Calculated properties

* gaseous GeS2, name: germanium disulfide: PBE0-D3(BJ)//ωB97X-D3(BJ) vertical ionization energy 9.91 eV
* gaseous GaCpCl2, name: dichloro(cyclopentadienyl)gallium: B2GP-PLYP-D3(BJ)//ωB97X-D3(BJ) (remark: not checked against measurements) vertical ionization energy 9.29 eV, adiabatic ionization energy (the cation is rearranged) 8.54 eV, adiabatic electron affinity (the anion is rearranged) 1.44 eV, anion vertical detachment energy (the anion is rearranged) 2.93 eV
* gaseous BCl(OiPr), name: chloro(isopropoxo)boron: ωB97M-V//ωB97X-D3(BJ) (remark: not checked against measurements) vertical ionization energy 7.99 eV, adiabatic ionization energy 6.13 eV, vertical electron affinity 0.45 eV, adiabatic electron affinity (the anion is in loosely held pieces) 1.32 eV, anion vertical detachment energy (the anion is in loosely held pieces) 4.39 eV
* gaseous ZnMe(dmp), name: (3-dimethylaminopropyl)(methyl)zinc: B2GP-PLYP-D3(BJ)//ωB97X-D3(BJ) (remark: not checked against measurements) vertical ionization energy 8.15 eV, adiabatic ionization energy 7.12 eV
* gaseous SiMeI3, name: triiodo(methyl)silane: CCSD(T)//ωB97X-D3(BJ) (remark: not checked against measurements) vertical ionization energy 9.29 eV, adiabatic ionization energy (the cation is rearranged) 9.06 eV, vertical electron affinity 0.13 eV, adiabatic electron affinity 1.29 eV, anion vertical detachment energy 2.31 eV
* gaseous SiMe2(OtBu), name: (tert-butoxo)dimethylsilicon: PBE0-D3(BJ)//ωB97X-D3(BJ) (remark: not checked against measurements) vertical ionization energy 7.02 eV, adiabatic ionization energy 5.79 eV, vertical electron affinity 0.23 eV, adiabatic electron affinity 0.84 eV, anion vertical detachment energy 1.41 eV
* gaseous Ru(CO)2(PF3), name: dicarbonyl(trifluorophosphine)ruthenium: r²SCAN-D4//ωB97X-D3(BJ) (remark: not checked against measurements) vertical ionization energy 8.14 eV, adiabatic ionization energy 7.51 eV, vertical electron affinity 1.72 eV, adiabatic electron affinity 2.19 eV, anion vertical detachment energy 2.58 eV
* gaseous IrCp(CO)(OH2), name: aqua(carbonyl)(cyclopentadienyl)iridium: PBE0-D3(BJ)//ωB97X-D3(BJ) (remark: not checked against measurements) vertical ionization energy 6.38 eV, adiabatic ionization energy 6.20 eV, vertical electron affinity 0.23 eV, adiabatic electron affinity (the anion is in loosely held pieces) 1.32 eV, anion vertical detachment energy (the anion is in loosely held pieces) 2.15 eV
* gaseous Ta(NEt)H3, name: (ethylimido)trihydridotantalum: ωB97M-V//ωB97X-D3(BJ) (remark: not checked against measurements) vertical ionization energy 9.70 eV, adiabatic ionization energy 9.24 eV, vertical electron affinity 0.46 eV, adiabatic electron affinity 0.76 eV, anion vertical detachment energy 1.09 eV
* gaseous AgF2, name: silver difluoride: r²SCAN-D4//ωB97X-D3(BJ) vertical ionization energy 11.90 eV
* gaseous Ti(MeCp)F3, name: trifluoro(methylcyclopentadienyl)titanium: ωB97M-V//ωB97X-D3(BJ) (remark: not checked against measurements) vertical ionization energy 9.57 eV, adiabatic ionization energy 9.01 eV, vertical electron affinity 0.49 eV, adiabatic electron affinity 1.32 eV, anion vertical detachment energy 1.92 eV
* gaseous RuF2Cl2, name: dichlorodifluororuthenium: PBE0-D3(BJ)//ωB97X-D3(BJ) (remark: not checked against measurements; a ground state's spin is unsure) vertical ionization energy 10.31 eV, adiabatic ionization energy 10.13 eV, vertical electron affinity 3.21 eV, adiabatic electron affinity 4.45 eV
* gaseous Pd(allyl)(NH2), name: (allyl)(amido)palladium: r²SCAN-D4//ωB97X-D3(BJ) (remark: not checked against measurements) vertical ionization energy 7.85 eV, adiabatic ionization energy 7.39 eV, vertical electron affinity 0.14 eV, adiabatic electron affinity 0.59 eV, anion vertical detachment energy 0.95 eV
* gaseous AlH(OH), name: hydrido(hydroxo)aluminium: ωB97M-V//ωB97X-D3(BJ) (remark: not checked against measurements) vertical ionization energy 7.80 eV, adiabatic ionization energy 6.95 eV, vertical electron affinity 0.83 eV, adiabatic electron affinity 1.12 eV, anion vertical detachment energy 1.49 eV
* gaseous Fe(CO)2(NO)2, name: dicarbonyldinitrosyliron: PBE0-D3(BJ)//ωB97X-D3(BJ) (remark: not checked against measurements) vertical ionization energy 8.75 eV, adiabatic ionization energy 7.80 eV, vertical electron affinity 0.96 eV, adiabatic electron affinity 1.78 eV
* gaseous AsH2(SH), name: (sulfanyl)arsine: PBE0-D3(BJ)//ωB97X-D3(BJ) (remark: not checked against measurements) vertical ionization energy 9.60 eV, adiabatic ionization energy 9.02 eV, adiabatic electron affinity 0.35 eV, anion vertical detachment energy 1.48 eV